Simulation summary

[r²SCAN ΔSCF] amorphous mixed oxide of indium, gallium and zinc in the atomic proportions 2:3:1, hydroxyl's O at interstitial H (charge +1) (remark: a learned potential made the glass; some sites include a lasting rearrangement of the glass): 1σ width of the O 1s core-level shift (CLS) distribution for 8 sites = 0.36 eV
[HSE06 ΔSCF on r²SCAN geometries] a-In-Zn-O (cation ratio In:Zn = 1:1), hydroxyl's O at an O vacancy holding two H (charge +2) (remark: a learned potential made the glass; some sites aren't minima in HSE06): 1σ width of the O 1s core-level shift (CLS) distribution for 4 sites = 0.27 eV
[HSE06 ΔSCF on r²SCAN geometries] a-Ga-Zn-O (cation ratio Ga:Zn = 2:1), O atom (of those within 4 Å) whose 1s level changes most at an O vacancy holding one H (charge -1; with two electrons trapped on metals) (remark: not checked against measurements; a learned potential made the glass; some sites include a lasting rearrangement of the glass; most sites are probably less stable than at charge +1): 1σ width of the O 1s core-level shift (CLS) distribution for 6 sites = 0.59 eV
[HSE06 ΔSCF on r²SCAN geometries] amorphous mixed oxide of indium, gallium and zinc in the atomic proportions 10:1:1, O atom (of those within 4 Å) whose 1s level changes most at an O vacancy holding one H (charge -1; with two electrons trapped on metals) (remark: not checked against measurements; a learned potential made the glass; most sites may ionize in a larger cell; some sites include a lasting rearrangement of the glass; most sites are probably less stable than at charge +1): 1σ width of the O 1s core-level shift (CLS) distribution for 9 sites = 0.36 eV
[r²SCAN ΔSCF] amorphous InGaZnO4 cooled from the melt at 3 K/ps, O atom (of those within 4 Å) whose 1s level changes most at an O vacancy holding one H (charge +1) (remark: not checked against measurements; a learned potential made the glass; some sites include a lasting rearrangement of the glass): 1σ width of the O 1s core-level shift (CLS) distribution for 21 sites = 0.47 eV
[r²SCAN ΔSCF] a-Ga-Zn-O (cation ratio Ga:Zn = 5:1), O atom (of those within 4 Å) whose 1s level changes most at an O vacancy (charge +2) (remark: not checked against measurements; a learned potential made the glass; some sites include a lasting rearrangement of the glass): 1σ width of the O 1s core-level shift (CLS) distribution for 7 sites = 0.58 eV
[r²SCAN ΔSCF] a-Ga-Zn-O (cation ratio Ga:Zn = 1:2), O atom (of those within 4 Å) whose 1s level changes most at an O vacancy holding one H (charge -1; with two electrons trapped on metals) (remark: not checked against measurements; a learned potential made the glass; some sites may ionize in a larger cell; some sites include a lasting rearrangement of the glass; most sites are probably less stable than at charge +1): 1σ width of the O 1s core-level shift (CLS) distribution for 5 sites = 0.42 eV
[r²SCAN ΔSCF] amorphous mixed oxide of indium, gallium and zinc in the atomic proportions 2:1:1, hydroxyl's O at an O vacancy holding two H (charge +2) (remark: a learned potential made the glass; some sites include a lasting rearrangement of the glass): 1σ width of the O 1s core-level shift (CLS) distribution for 7 sites = 0.39 eV
[LAK ΔSCF on r²SCAN geometries] a-In-Zn-O (cation ratio In:Zn = 1:2), O atom (of those within 4 Å) whose 1s level changes most at interstitial H (charge -1) (remark: not checked against measurements; a learned potential made the glass; some sites may ionize in a larger cell; some sites aren't minima in HSE06; some sites include a lasting rearrangement of the glass; most sites probably have a lower form): 1σ width of the O 1s core-level shift (CLS) distribution for 8 sites = 0.30 eV
[LAK ΔSCF on r²SCAN geometries] amorphous In-Ga oxide (In:Ga = 1:2), hydroxyl's O at interstitial H (charge +1) (remark: a learned potential made the glass; some sites include a lasting rearrangement of the glass): 1σ width of the O 1s core-level shift (CLS) distribution for 8 sites = 0.32 eV
[HSE06 ΔSCF on r²SCAN geometries] amorphous In-Zn oxide (In:Zn = 1:5), O atom (of those within 4 Å) whose 1s level changes most at interstitial H (charge -1) (remark: not checked against measurements; a learned potential made the glass; most sites probably have a lower form): 1σ width of the O 1s core-level shift (CLS) distribution for 8 sites = 0.33 eV
[HSE06 ΔSCF on r²SCAN geometries] amorphous mixed oxide of indium, gallium and zinc in the atomic proportions 1:4:1, O atom (of those within 4 Å) whose 1s level changes most at an O vacancy holding one H (charge -1; with two electrons trapped on metals) (remark: not checked against measurements; a learned potential made the glass; some sites may ionize in a larger cell; some sites include a lasting rearrangement of the glass; most sites are probably less stable than at charge +1): 1σ width of the O 1s core-level shift (CLS) distribution for 6 sites = 0.37 eV
[r²SCAN ΔSCF] amorphous mixed oxide of indium, gallium and zinc in the atomic proportions 5:1:6, hydroxyl's O at interstitial H (charge -1; with two electrons trapped on metals) (remark: a learned potential made the glass; most sites may ionize in a larger cell; some sites aren't minima in HSE06; most sites include a lasting rearrangement of the glass; most sites are probably less stable than at charge +1): 1σ width of the O 1s core-level shift (CLS) distribution for 16 sites = 0.59 eV
[r²SCAN ΔSCF] amorphous In-Ga-Zn oxide (In:Ga:Zn = 2:1:3), hydroxyl's O at interstitial H (charge +1) (remark: a learned potential made the glass; some sites include a lasting rearrangement of the glass): 1σ width of the O 1s core-level shift (CLS) distribution for 8 sites = 0.46 eV
[LAK ΔSCF on r²SCAN geometries] amorphous In-Ga oxide (In:Ga = 3:1), hydroxyl's O at interstitial H (charge +1) (remark: a learned potential made the glass; some sites aren't minima in HSE06; some sites include a lasting rearrangement of the glass): 1σ width of the O 1s core-level shift (CLS) distribution for 16 sites = 0.31 eV
[HSE06 ΔSCF on r²SCAN geometries] amorphous mixed oxide of indium, gallium and zinc in the atomic proportions 1:3:2, hydroxyl's O at interstitial H (charge +1) (remark: a learned potential made the glass): 1σ width of the O 1s core-level shift (CLS) distribution for 21 sites = 0.39 eV
[HSE06 ΔSCF on r²SCAN geometries] amorphous mixed oxide of indium, gallium and zinc in the atomic proportions 4:2:3, hydroxyl's O at interstitial H (charge +1) (remark: a learned potential made the glass; some sites aren't minima in HSE06; some sites include a lasting rearrangement of the glass): 1σ width of the O 1s core-level shift (CLS) distribution for 23 sites = 0.36 eV
[HSE06 ΔSCF on r²SCAN geometries] a-Ga-Zn-O (cation ratio Ga:Zn = 1:1), hydroxyl's O at interstitial H (charge -1; with two electrons trapped on metals) (remark: a learned potential made the glass; some sites may ionize in a larger cell; most sites include a lasting rearrangement of the glass; most sites are probably less stable than at charge +1): 1σ width of the O 1s core-level shift (CLS) distribution for 8 sites = 0.30 eV
[r²SCAN ΔSCF] amorphous mixed oxide of indium, gallium and zinc in the atomic proportions 1:1:2, hydroxyl's O at interstitial H (charge -1; with two electrons trapped on metals) (remark: a learned potential made the glass; some sites may ionize in a larger cell; some sites aren't minima in HSE06; most sites include a lasting rearrangement of the glass; most sites are probably less stable than at charge +1): 1σ width of the O 1s core-level shift (CLS) distribution for 21 sites = 0.41 eV
[r²SCAN ΔSCF] amorphous mixed oxide of indium, gallium and zinc in the atomic proportions 3:1:1, O atom (of those within 4 Å) whose 1s level changes most at an O vacancy (charge +2) (remark: not checked against measurements; a learned potential made the glass; some sites aren't minima in HSE06; some sites include a lasting rearrangement of the glass): 1σ width of the O 1s core-level shift (CLS) distribution for 16 sites = 0.39 eV
[LAK ΔSCF on r²SCAN geometries] amorphous mixed oxide of indium, gallium and zinc in the atomic proportions 1:1:4, O atom (of those within 4 Å) whose 1s level changes most at an O vacancy holding one H (charge +1) (remark: not checked against measurements; a learned potential made the glass; some sites include a lasting rearrangement of the glass): 1σ width of the O 1s core-level shift (CLS) distribution for 12 sites = 0.42 eV
[r²SCAN ΔSCF] amorphous mixed oxide of indium, gallium and zinc in the atomic proportions 2:1:2, O atom (of those within 4 Å) whose 1s level changes most at interstitial H (charge -1) (remark: not checked against measurements; a learned potential made the glass; some sites aren't minima in HSE06; some sites include a lasting rearrangement of the glass; most sites probably have a lower form): 1σ width of the O 1s core-level shift (CLS) distribution for 16 sites = 0.33 eV
[LAK ΔSCF on r²SCAN geometries] amorphous mixed oxide of indium, gallium and zinc in the atomic proportions 4:1:1, hydroxyl's O at interstitial H (charge -1; with two electrons trapped on metals) (remark: a learned potential made the glass; some sites may ionize in a larger cell; some sites aren't minima in HSE06; some sites include a lasting rearrangement of the glass; most sites are probably less stable than at charge +1): 1σ width of the O 1s core-level shift (CLS) distribution for 16 sites = 0.49 eV
[HSE06 ΔSCF on r²SCAN geometries] amorphous mixed oxide of indium, gallium and zinc in the atomic proportions 2:2:1, hydroxyl's O at interstitial H (charge -1; with two electrons trapped on metals) (remark: a learned potential made the glass; some sites may ionize in a larger cell; some sites aren't minima in HSE06; some sites include a lasting rearrangement of the glass; most sites are probably less stable than at charge +1): 1σ width of the O 1s core-level shift (CLS) distribution for 32 sites = 0.51 eV
[HSE06 ΔSCF on r²SCAN geometries] a-In-Ga-O (cation ratio In:Ga = 1:1), O atom (of those within 4 Å) whose 1s level changes most at interstitial H (charge -1) (remark: not checked against measurements; a learned potential made the glass; some sites include a lasting rearrangement of the glass; most sites probably have a lower form): 1σ width of the O 1s core-level shift (CLS) distribution for 16 sites = 0.40 eV
[r²SCAN ΔSCF] amorphous mixed oxide of indium, gallium and zinc in the atomic proportions 5:1:3, O atom (of those within 4 Å) whose 1s level changes most at an O vacancy holding one H (charge -1; with two electrons trapped on metals) (remark: not checked against measurements; a learned potential made the glass; most sites may ionize in a larger cell; most sites are probably less stable than at charge +1): 1σ width of the O 1s core-level shift (CLS) distribution for 6 sites = 0.47 eV
[LAK ΔSCF on r²SCAN geometries] a-In-Ga-O (cation ratio In:Ga = 1:5), hydroxyl's O at interstitial H (charge +1) (remark: a learned potential made the glass; some sites include a lasting rearrangement of the glass): 1σ width of the O 1s core-level shift (CLS) distribution for 8 sites = 0.23 eV
[LAK ΔSCF on r²SCAN geometries] a-In-Zn-O (cation ratio In:Zn = 1:3), O atom (of those within 4 Å) whose 1s level changes most at an O vacancy (charge +2) (remark: not checked against measurements; a learned potential made the glass; some sites include a lasting rearrangement of the glass): 1σ width of the O 1s core-level shift (CLS) distribution for 16 sites = 0.40 eV
[LAK ΔSCF on r²SCAN geometries] amorphous mixed oxide of indium, gallium and zinc in the atomic proportions 1:3:6, hydroxyl's O at interstitial H (charge -1; with two electrons trapped on metals) (remark: a learned potential made the glass; some sites may ionize in a larger cell; some sites include a lasting rearrangement of the glass; most sites are probably less stable than at charge +1): 1σ width of the O 1s core-level shift (CLS) distribution for 16 sites = 0.60 eV
[r²SCAN ΔSCF] a-In-Zn-O (cation ratio In:Zn = 2:1), O atom (of those within 4 Å) whose 1s level changes most at an O vacancy (charge +2) (remark: not checked against measurements; a learned potential made the glass; some sites include a lasting rearrangement of the glass): 1σ width of the O 1s core-level shift (CLS) distribution for 8 sites = 0.35 eV
[HSE06 ΔSCF on r²SCAN geometries] amorphous mixed oxide of indium, gallium and zinc in the atomic proportions 3:2:1, hydroxyl's O at interstitial H (charge -1; with two electrons trapped on metals) (remark: a learned potential made the glass; some sites may ionize in a larger cell; some sites include a lasting rearrangement of the glass; most sites are probably less stable than at charge +1): 1σ width of the O 1s core-level shift (CLS) distribution for 8 sites = 0.33 eV
[LAK ΔSCF on r²SCAN geometries] amorphous mixed oxide of indium, gallium and zinc in the atomic proportions 3:1:2, O atom (of those within 4 Å) whose 1s level changes most at an O vacancy (charge +2) (remark: not checked against measurements; a learned potential made the glass; some sites include a lasting rearrangement of the glass): 1σ width of the O 1s core-level shift (CLS) distribution for 21 sites = 0.41 eV